Q: What does r²SCAN+rVV10, against HSE06's band edges give for the point defect Sb_S in MgCd3S4 (#215)?
A: The donor ionization energy is 1.74 eV, the acceptor ionization energy ΔEA from the valence band edge is 1.58 eV and the energy separation between the deepest defect level and the nearest band edge is 1.12 eV.

Q: What does r2SCAN meta-GGA give for the (110) surface of D1a WNi4 (no spin)?
A: The surface energy is 2.91 J m-2.